{"formula": "gas-phase reaction CoCp(CO)2 + SiH(OSiH3)3 → CoH(CO)2 + Si(OSiH3)3(cyclo[CHCHCHCHCH])", "case": "second reactant: a molecular model of a hydride; surface modeled: silica", "xc": "ωB97X-D3(BJ)", "length of the reacting Co–C bond in the first reactant [Å]": 2.06, "Mayer bond order of the reacting Co-C bond in the first reactant": 2.08, "Hirshfeld charge q_Co in reactant 1 [e]": 0.00, "separation between the Si and H atoms of the second reactant's reacting bond [Å]": 1.47, "Mayer bond order (MBO) of the reactive Si–H bond in the second reactant": 0.97, "Hirshfeld charge of the reacting Si atom in the second reactant [e]": 0.56}
{"formula": "transition state of the gas-phase reaction CoCp2 + C6H5OH → Co(OC6H5)Cp + CpH", "case": "doublet path; second reactant: a molecular model of a phenolic hydroxyl; surface modeled: an oxidised carbon mask, or a resist", "xc": "ωB97X-D3(BJ)", "distance between the Co and C atoms of the bond being broken [Å]": 2.17, "order of the breaking cobalt-carbon bond from Mayer analysis": 0.89, "distance between the H and O atoms of the bond being broken [Å]": 1.29, "order of the breaking hydrogen-oxygen bond from Mayer analysis": 0.33, "Co···O separation in the nascent bond [Å]": 1.90, "Mayer bond order of the forming Co-O bond": 0.50}